| formula | system | method | remark | result |
|---|---|---|---|---|
| Si–P bond cleavage of the SiF3–PH2 cluster (P-doped Si model) by OH⁻ in water | 1 M etchant, 3 more waters treated explicitly, associative channel | LC-ωPBE-D3(BJ)/SMD//B3LYP-D4 | this method missed its lab check | ΔG‡(25 °C, largest rise from reactants or any earlier minimum) 68.6 kJ/mol; log10 of the per-bond transition state theory rate in s⁻¹ at 25 °C in 1 M etchant 0.8 |
| B–O bond scission by HF(aq) in the B(OH)2-OSi(OH)3 cluster model of borosilicate glass | with 4 extra explicit water molecules and 1 M etchant, via an associative route other than the lowest route identified | ωB97M-V/C-PCM//B3LYP-D4 | this method missed its lab check | ΔG‡(25 °C, largest rise from reactants or any earlier minimum) 56.7 kJ/mol |
| the aqueous cleavage of the Si-O bond of Si(CF3)(OH)2-OSiH3 (a cluster model of a low-k film or a silane's monolayer) by water | 3 further explicit waters, in pure water, associative path | LC-ωPBE-D3(BJ)/SMD//B3LYP-D4 | this method missed its lab check | ΔG‡(25 °C, largest rise from reactants or any earlier minimum) 45.5 kJ/mol; log10 k (Eyring, per bond, k in s⁻¹, 25 °C, pure water) 4.8 |
| the aqueous cleavage of the Si-N bond of Si(OH)3-NHSi(NH2)3 (a cluster model of silicon nitride) by water | 3 further explicit waters, in pure water, associative path | LC-ωPBE-D3(BJ)/SMD//B3LYP-D4 | this method missed its lab check; ωB97M-V's Si-N barriers are far below those from measured etch rates | ΔG‡(25 °C, largest rise from reactants or any earlier minimum) 71.6 kJ/mol; log10 k (Eyring, per bond, k in s⁻¹, 25 °C, pure water) 0.2 |
| Si-F bond cleavage in Si(SiH3)3-F (cluster model of halogen-etched Si) by aqueous OH⁻ | 1 M etchant, 6 more waters treated explicitly, associative channel | LC-ωPBE-D3(BJ)/SMD//B3LYP-D4 | this method missed its lab check | ΔG‡(25 °C, largest rise from reactants or any earlier minimum) 8.1 kJ/mol; log10 of the per-bond transition state theory rate in s⁻¹ at 25 °C in 1 M etchant 11.4 |
| Si–C bond cleavage by aqueous HF2⁻ in the low-k organosilicate cluster model Si(OH)3-CH3 | 2 additional explicit waters, etchant concentration 1 mol/L, direct mechanism with no adduct formation, alternative to the lowest-energy path located | ωB97M-V/SMD//B3LYP-D4 | this method missed its lab check | ΔG‡(25 °C, largest rise from reactants or any earlier minimum) 161.2 kJ/mol |
| hydrolytic cleavage of the germanium–oxygen bond of the GeO2 model compound Ge(OH)3-OGe(OH)3 by H3O⁺ in aqueous acid | with 4 extra explicit water molecules and 1 M etchant, via an associative route other than the lowest route identified | LC-ωPBE-D3(BJ)/SMD//B3LYP-D4 | this method missed its lab check; probably too high, as the hydronium must stay beside the bond | ΔG‡(25 °C, largest rise from reactants or any earlier minimum) 52.3 kJ/mol |
| the aqueous cleavage of the Si-H bond of Si-H at a corner of a ten-atom cage cut from silicon and capped with H, as on a (111) face (a cluster model of silicon) by NH2O⁻ | 3 further explicit waters, etchant at 1 mol/L, associative path | ωB97M-V/C-PCM//B3LYP-D4 | this method missed its lab check | ΔG‡(25 °C, largest rise from reactants or any earlier minimum) 96.8 kJ/mol; log10 of the per-bond transition state theory rate in s⁻¹ at 25 °C in 1 M etchant -4.2 |
| HBr-mediated Zn–Se bond scission in the ZnSe model cluster Zn(OH)(H2O)2-SeH in water | extra explicit H2O: 3, etchant: 1 M and preassociated, path: direct, adduct-free, not the lowest found | ωB97M-V/C-PCM//B3LYP-D4 | this method missed its lab check; the metal has fewer neighbors than in many solids, so may react far more easily than its film; the metal may hold too few waters; ωB97M-V's barriers on metals are below measured ones | ΔG‡(25 °C, largest rise from reactants or any earlier minimum) 50.0 kJ/mol |
| the aqueous cleavage of the B-N bond of B(NH2)2-NHB(NH2)2 (a cluster model of boron nitride) by water | 3 further explicit waters, in pure water, associative path | LC-ωPBE-D3(BJ)/SMD//B3LYP-D4 | this method missed its lab check | ΔG‡(25 °C, largest rise from reactants or any earlier minimum) 95.9 kJ/mol; log10 k (Eyring, per bond, k in s⁻¹, 25 °C, pure water) -4.0 |
| the aqueous cleavage of the Si-N bond of Si(NH2)2(OH)-NHSiH3 (a cluster model of silicon nitride) by H3PO4 | 1 further explicit water, etchant at 1 mol/L, associative path | PBE0-D3(BJ)/SMD//B3LYP-D4 | this method missed its lab check; probably overstates the barrier, as another protonated group would leave first; ωB97M-V's Si-N barriers are far below those from measured etch rates | ΔG‡(25 °C, largest rise from reactants or any earlier minimum) 33.1 kJ/mol; log10 of the per-bond transition state theory rate in s⁻¹ at 25 °C in 1 M etchant 7.0 |
| Si–O bond cleavage in SiF3-OSiH3 (a cluster model of SiO2) by HF2⁻ in aqueous solution | 1 M etchant, 2 more waters treated explicitly, associative channel | PBE0-D3(BJ)/SMD//B3LYP-D4 | this method missed its lab check; rough, as its top isn't a saddle | ΔG‡(25 °C, largest rise from reactants or any earlier minimum) 30.4 kJ/mol; log10 of the per-bond transition state theory rate in s⁻¹ at 25 °C in 1 M etchant 7.5 |
| the aqueous oxidation of the Ge-Si bond of Ge(OH)F2-SiH3 (a cluster model of SiGe) by peracetic acid | 3 further explicit waters, etchant at 1 mol/L, multistep oxidation | ωB97M-V/C-PCM//B3LYP-D4 | this method missed its lab check; B3LYP-D4 and ωB97M-V disagree, so the saddle may be misplaced; ωB97M-V's barriers for Ge and SiGe are far above those from measured etch rates | Gibbs free energy barrier at 25 °C (largest rise from the reactants or any preceding minimum, including off-path minima) 64.2 kJ/mol; log10 of the per-bond transition state theory rate in s⁻¹ at 25 °C in 1 M etchant 1.5 |
| the aqueous oxidation of the Ge-H bond of Ge(SiH3)2(OH)-H (a cluster model of SiGe) by H2O2 | 3 further explicit waters, etchant at 1 mol/L, multistep oxidation | r2SCAN-D4/SMD//B3LYP-D4 | this method missed its lab check; ωB97M-V's barriers for Ge and SiGe are far above those from measured etch rates | ΔG‡(25 °C, largest rise from reactants or any earlier minimum) 114.2 kJ/mol; log10 of the per-bond transition state theory rate in s⁻¹ at 25 °C in 1 M etchant -7.2 |
| NH3-assisted hydrolysis of the Si–Si bond in the silicon cluster model SiHF2-SiH3 in aqueous solution | 1 M etchant, 3 more waters treated explicitly, associative channel | ωB97M-V/SMD//B3LYP-D4 | this method missed its lab check | ΔG‡(25 °C, largest rise from reactants or any earlier minimum) 53.8 kJ/mol; log10 of the per-bond transition state theory rate in s⁻¹ at 25 °C in 1 M etchant 3.4; log k_2 (Eyring, per bond, k_2 in M⁻¹ s⁻¹, 25 °C, infinite dilution) 7.5 |
| H3PO4-mediated Si–N bond scission in the SiCN model cluster Si(OH)3-N(CH3)SiH3 in water | 1 M etchant, 3 more waters treated explicitly, associative channel | LC-ωPBE-D3(BJ)/SMD//B3LYP-D4 | this method missed its lab check; ωB97M-V's Si-N barriers are far below those from measured etch rates | ΔG‡(25 °C, largest rise from reactants or any earlier minimum) 32.9 kJ/mol; log10 of the per-bond transition state theory rate in s⁻¹ at 25 °C in 1 M etchant 7.0 |